Crystal & Case & Functional & Remark & Result \\
\hline
amorphous InGaZnO4 of low density (4.75 g/cm³) & hydroxyl's O at interstitial H (charge -1; with two electrons trapped on metals) & LAK on r2SCAN geometries & such values missed their lab check; a learned potential made the glass; some sites may ionize in a larger cell; some sites aren't minima in HSE06; some sites include a lasting rearrangement of the glass; most sites are probably less stable than at charge +1 & average magnitude of C_Q = e²qQ/h for ¹⁷O across 34 sites 6.25 MHz; min abs(C_Q) of ¹⁷O over 34 sites 4.38 MHz; unsigned ¹⁷O QCC (C_Q), max. over 34 sites 7.91 MHz; standard deviation (1σ) of the magnitude of the ¹⁷O quadrupolar coupling constant C_Q over 34 sites 0.83 MHz \\
amorphous Ga-Zn oxide (Ga:Zn = 1:5) & O atom (of those within 4 Å) whose 1s level changes most at interstitial H (charge -1) & r²SCAN & such values missed their lab check; a learned potential made the glass; some sites include a lasting rearrangement of the glass; most sites probably have a lower form & mean magnitude of the nuclear quadrupole coupling constant C_Q of ¹⁷O over the 9 sites bonded to 4 Zn 2.83 MHz \\
amorphous oxide of In and Ga in the atomic ratio 2:1 & O atom (of those within 4 Å) whose 1s level changes most at interstitial H (charge -1) & r²SCAN & such values missed their lab check; a learned potential made the glass; some sites aren't minima in HSE06; some sites include a lasting rearrangement of the glass; most sites probably have a lower form & mean magnitude of the nuclear quadrupole coupling constant C_Q of ¹⁷O over the 6 sites bonded to 3 In 5.65 MHz; absolute value of C_Q(¹⁷O), averaged over the 6 sites with 3 In + 1 Ga coordination 2.34 MHz; mean magnitude of the nuclear quadrupole coupling constant C_Q of ¹⁷O over the 4 sites bonded to 4 In 2.85 MHz \\
amorphous oxide of In and Zn in the atomic ratio 1:5 & hydroxyl's O at interstitial H (charge -1; with two electrons trapped on metals) & HSE06 on r2SCAN geometries & such values missed their lab check; a learned potential made the glass; most sites may ionize in a larger cell; some sites include a lasting rearrangement of the glass; most sites are probably less stable than at charge +1 & average magnitude of C_Q = e²qQ/h for ¹⁷O across 24 sites 4.98 MHz; min abs(C_Q) of ¹⁷O over 24 sites 3.13 MHz; unsigned ¹⁷O QCC (C_Q), max. over 24 sites 7.04 MHz; standard deviation (1σ) of the magnitude of the ¹⁷O quadrupolar coupling constant C_Q over 24 sites 1.11 MHz; absolute value of C_Q(¹⁷O), averaged over the 8 sites with 1 In + 2 Zn coordination 4.44 MHz; mean magnitude of the nuclear quadrupole coupling constant C_Q of ¹⁷O over the 3 sites bonded to 2 Zn 5.48 MHz \\
amorphous indium gallium zinc oxide with an atomic ratio of In:Ga:Zn = 1:4:1 & O atom (of those within 4 Å) whose 1s level changes most at an O vacancy holding one H (charge -1; with two electrons trapped on metals) & r²SCAN & such values missed their lab check; a learned potential made the glass; some sites may ionize in a larger cell; some sites include a lasting rearrangement of the glass; most sites are probably less stable than at charge +1 & average magnitude of C_Q = e²qQ/h for ¹⁷O across 26 sites 4.50 MHz; min abs(C_Q) of ¹⁷O over 26 sites 1.82 MHz; unsigned ¹⁷O QCC (C_Q), max. over 26 sites 7.50 MHz; standard deviation (1σ) of the magnitude of the ¹⁷O quadrupolar coupling constant C_Q over 26 sites 1.45 MHz; absolute value of C_Q(¹⁷O), averaged over the 5 sites with 2 Ga + 1 Zn coordination 4.97 MHz; mean magnitude of the nuclear quadrupole coupling constant C_Q of ¹⁷O over the 4 sites bonded to 3 Ga 5.54 MHz \\
amorphous oxide of In and Ga in the atomic ratio 1:2 & O atom (of those within 4 Å) whose 1s level changes most at an O vacancy holding two H (charge 0) & r²SCAN & such values missed their lab check; a learned potential made the glass; some sites include a lasting rearrangement of the glass & average magnitude of C_Q = e²qQ/h for ¹⁷O across 8 sites 4.27 MHz; min abs(C_Q) of ¹⁷O over 8 sites 2.37 MHz; unsigned ¹⁷O QCC (C_Q), max. over 8 sites 5.91 MHz; standard deviation (1σ) of the magnitude of the ¹⁷O quadrupolar coupling constant C_Q over 8 sites 1.25 MHz \\
a-In$_{2}$O$_{3}$ & hydroxyl's O at an O vacancy holding two H (charge +2) & HSE06 on r2SCAN geometries & such values missed their lab check; a learned potential made the glass & average magnitude of C_Q = e²qQ/h for ¹⁷O across 7 sites 5.33 MHz; min abs(C_Q) of ¹⁷O over 7 sites 4.75 MHz; unsigned ¹⁷O QCC (C_Q), max. over 7 sites 5.87 MHz; standard deviation (1σ) of the magnitude of the ¹⁷O quadrupolar coupling constant C_Q over 7 sites 0.39 MHz \\
amorphous indium gallium zinc oxide with an atomic ratio of In:Ga:Zn = 3:1:2 & O atom (of those within 4 Å) whose 1s level changes most at an O vacancy (charge 0) & r²SCAN & such values missed their lab check; a learned potential made the glass; some sites may ionize in a larger cell; some sites include a lasting rearrangement of the glass & average magnitude of C_Q = e²qQ/h for ¹⁷O across 24 sites 3.17 MHz; min abs(C_Q) of ¹⁷O over 24 sites 0.30 MHz; unsigned ¹⁷O QCC (C_Q), max. over 24 sites 6.06 MHz; standard deviation (1σ) of the magnitude of the ¹⁷O quadrupolar coupling constant C_Q over 24 sites 1.27 MHz; absolute value of C_Q(¹⁷O), averaged over the 5 sites with 3 In + 1 Zn coordination 1.92 MHz; size of the quadrupole coupling C_Q of ¹⁷O, mean over the 5 sites where it's bonded to 1 In, 1 Ga and 2 Zn 3.35 MHz \\